{"compound": "bare monoclinic ZrO2(-111)", "system": "surface O atom (bonded to 3 Zr, and to Sn of the adsorbate; 0.4 Å below the adsorbate-free surface's top heavy atom) beside intact adsorbed Sn(NMe2)4, coverage 0.75 per nm²", "method": "r2SCAN+rVV10", "shortest O-Zr bond distance [angstrom]": 2.16, "length of the longest oxygen–zirconium bond [angstrom]": 2.37, "substrate–adsorbate bond distance d(O–Sn) [angstrom]": 2.38}